formula & symmetry & case & functional & remark & result \\
\hline
tetragonal Y$_{2}$IrSi$_{2}$ & P4/mbm, No. 127 & (100) facet, 9.7 Å thin film & PBEsol & - & workfunction 3.37 eV \\
monoclinic FeAsO$_{4}$ & - & (010) facet, 12.2 Å thin film & PBEsol & not the ground state & specific surface energy 0.55 J/m2 \\
monoclinic ScInGa$_{2}$O$_{6}$ & Cm, No. 8 & neutral Ga-site vacancy (4-fold site), supercell size: 30 atoms & r2SCAN+rVV10 & - & cell spin magnetic moment 3 Bohr magnetons; largest on-site spin moment 0.816 Bohr magnetons \\
AgSbGa2S5 & - & sheet & HSE06 & - & theoretical HOMO-LUMO energy gap ΔE$_{HL}$ 0.095 eV \\
tetragonal TlAlPo$_{2}$ & I4/mcm, No. 140 & - & PET-MAD-S 1.6 (machine-learned potential) & - & bulk modulus B 23 GPa \\
GaAlAsSb & Pmm2 & (010) surface, 6.3 Å film & HISS & - & ionization energy 5.34 eV \\
monoclinic Cs$_{6}$AgAu$_{3}$I$_{2}$ & C2, No. 5 & - & PBEsol & - & formation energy -0.57 eV per atom \\
orthorhombic Cu$_{3}$ZnAl$_{2}$ & Imma, No. 74 & (001) facet, 18.8 Å thin film & PET-OMAD-S (machine-learned potential) & - & specific surface energy 0.98 J/m2 \\
MgHf4InN2 & P-6m2 & - & PET-OMat-S (machine-learned potential) & - & lowest zone-centre optic mode frequency (negative when imaginary) 39.69 cm-1 \\
hexagonal SrNi$_{2}$Zn$_{3}$ & P6/mmm, No. 191 & - & AM05 & - & average DOS within approximately ±0.4 eV of the Fermi level 0.506 states/eV per atom \\
Mg6Ir & Cmcm & In substituting for Mg (next to 1 Ir and 8 Mg), 1 in 36 & optB88-vdW & - & average DOS within approximately ±0.4 eV of the Fermi level 0.445 states/eV per atom \\
hexagonal CsAlF4 & P-62m & - & HSEsol & - & theoretical largest energy gap near the Fermi level 9.127 eV; theoretical HOMO-LUMO energy gap ΔE$_{HL}$ 9.127 eV \\
MoAlN2 & P3m1 & C substituting for N (next to 3 Al and 1 Mo), 12.5% C & MS-B86bl & - & average DOS within approximately ±0.4 eV of the Fermi level 0.580 states/eV per atom \\
tetragonal Nb$_{2}$Pt & I4/mcm, No. 140 & (101) facet, 8.0 Å thin film & HISS & - & workfunction 4.30 eV \\
VSn4Se10 & C2/m & - & HSE06+D3(BJ) & - & theoretical bandgap 0.00 eV \\
Rb2VF2Br4 & I4/mmm & - & PBEsol & - & volume 28.8 Å^3/atom \\
trigonal Sc$_{3}$Ir$_{2}$Co & P$\bar{3}$m1, No. 164 & (10$\bar{1}$0) facet, 11.6 Å thin film & HSE06 & - & average DOS within approximately ±0.2 eV of the Fermi level 0.321 states/eV per atom; electron spin polarization in an energy window around E$_{F}$ -7.52 %; largest on-site spin moment 1.686 Bohr magnetons \\
orthorhombic CeAgSi$_{2}$ & Cmcm, No. 63 & - & PET-OMat-S (machine-learned potential) & - & formation energy -0.51 eV per atom \\
VSnS4 & P21/c & (001) surface, 6.2 Å film & PBEsol & - & specific surface energy 0.33 J/m2 \\
Sc2Cu2Bi & P4/mbm & (101) surface, 8.4 Å film & LDA & - & workfunction 3.12 eV \\
monoclinic LaYNi$_{2}$Ge$_{4}$ & C2, No. 5 & substitutional As impurity at the Ge site (site 1 of 4), 1 out of 16 & BEEF-vdW & - & average DOS within approximately ±0.4 eV of the Fermi level 0.438 states/eV per atom \\
orthorhombic Ba$_{3}$Ga$_{2}$Si$_{2}$ & Immm, No. 71 & neutral Ar interstitial, pure-element reservoirs, 35-atom supercell & r2SCAN+SOC & doubtful: it includes the strain energy of another functional's geometry & E$_{form}$ 2.25 eV \\
tetragonal PdCrO$_{4}$ & I4$_{1}$md, No. 109 & - & PET-OMat-S (machine-learned potential) & - & lowest zone-centre optic mode frequency (negative when imaginary) -77.07 cm-1 \\
Fe3C-type Pt$_{3}$Si & - & substitutional Au impurity at the Pt site (10-fold site), x_Au = 4.17% & PBEsol & - & average DOS within approximately ±0.4 eV of the Fermi level 0.290 states/eV per atom \\